* LuGeS (P4/nmm, No. 129): MACE-MPA-0 (machine-learned potential) min. optical phonon freq. at Γ (imag. as negative) 67.58 cm^-1